Calculated properties

We ran LAK on r²SCAN geometries on an In atom (bonded to 4 O at 2.04 to 2.13 Å) in low-density a-InGaZnO4 (ρ = 5.53 g/cm³) (quenched, defect-free, sample ID 3) (remark: such values missed their lab check, which had only other elements; a learned potential made the glass) and found that its C_Q(¹¹⁵In) is -196 MHz.